Q: What does spin-polarized r2SCAN+rVV10 on geometries relaxed without spin give for a shorted capacitor of polar (Pca21) Hf0.5Zr0.5O2 (001) between Ti-ended TiN(111) electrodes (8 cation planes thick, ordered alloy, rock-salt TiN strained to fit the film, abrupt single-domain model, polarization counted from cubic fluorite, with Ta in place of the metal of the electrode's first plane at its top interface, polarized toward the top interface) (remark: the same calculation in HSE06 missed its lab check)?
A: The n-type Schottky barrier with polarisation pointing away from the interface is 0.92 eV, the electron SBH at the interface on the head side of the polarization vector is 1.32 eV, the Φp (P pointing away from the interface) is 3.70 eV and the depth of the valence-band maximum below the electrode Fermi level (P toward the interface) is 3.29 eV.

Task: estimate the RPBE//rev-vdW-DF2 result for the SiH₂Cl–Cl bond-breaking step SiH₂Cl₂* → SiH₂Cl* + Cl* on Si-terminated t-WSi₂(112) with 4.8 CH₃ nm⁻² preadsorbed (periodic surface cell of 1.24 square nanometres) (remark: the surface itself rearranges; the layer rearranges into a higher form than its reference, and a lower one may exist; the barrier may be too high, as the path starts above the reactants' lowest state).
Answer: reverse activation barrier from the separately adsorbed products 0.85 eV

Task: estimate the ωB97M-V/SMD//B3LYP-D4 result for the aqueous cleavage of the Ge-Ge bond of Ge(GeH3)(OH)F-GeH3 (a cluster model of germanium) by HF (3 further explicit waters, etchant at 1 mol/L, associative path) (remark: this method missed its lab check).
Answer: G(reactant complex) − G(separated reactants) at 25 °C 21.9 kJ/mol, Gibbs free energy at 25 °C of adduct intermediate Int1 referenced to the infinitely separated reactants 35.0 kJ/mol, G(TS2) − G(separated reactants) for the Ge–Ge bond-breaking step at 25 °C 138.6 kJ/mol, Gibbs free energy of the second intermediate (bond cleaved, new group on the central atom) relative to the separated reactants at 25 °C 128.4 kJ/mol and free energy of the product complex with respect to the isolated reactants at 25 °C 0.7 kJ/mol

Q: What does rev-vdW-DF2//r2SCAN+rVV10 give for the reaction 1/2 Cl2(g) → Cl(surface) on reconstructed clean β-Si₃N₄(0001) surface after adsorption of 12.0 Cl/nm² (in-plane supercell area: 1.50 nm2) (remark: not checked against measurements; a rebuilt layer, which a real surface needn't reach; its edge-sharing tetrahedra may be unusually reactive)?
A: The average reaction energy from zero to this coverage is -1.43 eV and the mean ΔE_rxn from 9.3 nm⁻² up to this coverage is -0.86 eV.